The As primary knock-on atom (PKA) in ordered In₀.₅Ga₀.₅As (CuAu-type ordered zinc blende, 2 Ga + 2 In nearest neighbours, 144-atom supercell, 0 K, PKA ≈3° from [1̄1̄1̄] and 2° from the nearest bond, impact parameter 0.1 Å to the In atom 2.6 Å ahead along the path, single trajectory at E_PKA = 11.9 eV) was studied in r2SCAN molecular dynamics, where its time of the highest potential energy equals 239.4 fs, its distance of the struck atom from its site (at the highest potential energy) equals 1.09 Å, its closest As-As approach in the cell equals 2.82 Å, its closest As-Ga approach in the cell equals 2.17 Å, its closest As-In approach in the cell equals 1.82 Å and its closest Ga-Ga approach in the cell equals 3.35 Å.
The N primary knock-on atom (PKA) in gallium nitride in #186 (wurtzite, PKA bonded to 4 Ga, 192-atom supercell at 0 K, recoil direction [-0.79 -0.21 1 -0.34], 40° from the direction to a bonded neighbor, impact parameter 1.2 Å with the Ga atom 1.5 Å ahead, single trajectory at a PKA energy of 42.8 eV) was studied in r2SCAN molecular dynamics, where its time of the highest potential energy equals 104.8 fs, its distance of the struck atom from its site (at the highest potential energy) equals 3.35 Å, its closest Ga-Ga approach in the cell equals 2.17 Å, its closest Ga-N approach in the cell equals 1.18 Å and its closest N-N approach in the cell equals 1.08 Å.